DFT results

TlLuSe₂ (R3̄m), at 600 K / r2SCAN+rVV10 / lattice contribution to the thermal conductivity 0.72 W/(m K) / κ_lat without phonon-isotope scattering 0.73 W/(m K) / lattice contribution to the thermal conductivity with 100 nm grains 0.62 W/(m K) / thermal diffusivity of the lattice 0.48 mm²/s / heat capacity at constant volume (Cv) 1.50 MJ/(m³ K) / mode-heat-capacity-weighted average anharmonic linewidth as a percentage of frequency 7.0
SnB4S7 (Pmn21) / DFT (r2SCAN) / stiffness matrix element C44 41.9 GPa / stiffness matrix element C55 51.0 GPa / stiffness matrix element C66 59.0 GPa
SbO(PO₄) (C2/c), at 600 K / DFT (r2SCAN) / cutoff frequency for 50% of the phonon heat transport 81 cm-1 / cutoff frequency for 90% of the phonon heat transport 309 cm-1
Zn4MnSe5 (Cm) / r2SCAN and PBEsol+U / stiffness matrix element C46 7.5 GPa